Calculated properties

* LiGaS2 (lithium gallium disulfide) (C2, #5): PBE+D3(BJ) lattice parameter along the a axis 5.508 Å, unit-cell parameter b 5.507 Å, lattice parameter c 4.927 Å, mass density 3.128 g/cm³, average distance from each atom to its closest neighbor 2.347 Å, mean interatomic distance between gallium and its 4 nearest neighbouring atoms 2.347 Å; vs experiment: LiGaS2 (Pna21): density = 2.94 g/cm³ (calculated X-ray density)
* BaCdSbF (P4/nmm), (100) surface, 7.0 Å film: HSE06@PBE electron affinity 2.61 eV
* AuSe (gold monoselenide) (C2/m, #12): r²SCAN mean density of states in a window of roughly ±0.2 eV centred on EF 0.202 states/eV per atom, average vF 5.631 10⁵ m/s
* ZrNb3B8 (P6/mmm, #191), neutral B self-interstitial (B_i), 24-atom cell: GGA-PBE mean density of states in a window of roughly ±0.4 eV centred on EF 0.297 states/eV per atom
* MoSTe (P3m1, #156), two-dimensional structure, 3 layers: DFT-LDA (remark: doubtful) vacuum work function 3.90 eV
* YIn2AlN4 (Pmm2, #25): SevenNet-0 (machine-learned potential) mean atomic volume 12.6 Å^3/atom
* hexagonal gadolinium trichloride, (0001) surface plane, 8.1 Å film: GGA-PBEsol net spin moment 1.75 Bohr magnetons per atom
* NbMoS2Se2 (P-6m2, #187), neutral S-on-Se antisite defect (S_Se), 24-atom cell: optB88-vdW (remark: doubtful: the cells may differ in a second way, such as a distortion that only some of them made, so their differences needn't come from the stated change) mean density of states in a window of roughly ±0.4 eV centred on EF 0.451 states/eV per atom
* anti-NiAs-type niobium(III) nitride, (10-10) surface plane, 12.8 Å film: GGA-PBE mean density of states in a window of roughly ±0.2 eV centred on EF 0.425 states/eV per atom
* CoMn (Pm-3m, #221), (110) surface plane, 7.9 Å film: GGA-PBEsol surface energy 2.75 J/m2
* GeSiO4 (P2_1/c, #14), (001) surface plane, 9.4 Å film: rigid-ion Morse (force field) surface energy 2.06 J/m2
* Sc2CuS3Se (P-6m2, #187), Br dopant on a Se site (Br_Se), 1 in 4: PBE+D3(BJ) lattice parameter along the a axis 3.755 Å, lattice parameter c 11.93 Å, mean dopant–neighbour distance over the 6 closest atoms 2.918 Å, change in cell volume per atom -0.233 %
* CaCdNi5Zn5 (P3m1, #156): MACE-MPA-0 (machine-learned potential) polycrystalline shear modulus in the Voigt-Reuss-Hill approximation 40.23 GPa, isotropic Young's modulus in the Voigt–Reuss–Hill (VRH) scheme 104.7 GPa, ω_max(Γ) of the simulation cell 292.8 cm^-1
* Ge3Si3N8 (P-6, #174), neutral Cu in an interstitial position (Cu_i), 28-atom cell: GGA-PBE largest displacement magnitude among host-lattice atoms 0.278 Å
* Pb2SSe (R-3m, #166), (11-20) surface plane, 4.3 Å film: DFT-LDA electron affinity 3.36 eV
* MgCd2Te3 (P3m1), (11-20) surface, 7.0 Å film: GGA-PBE calculated electronic band gap 1.73 eV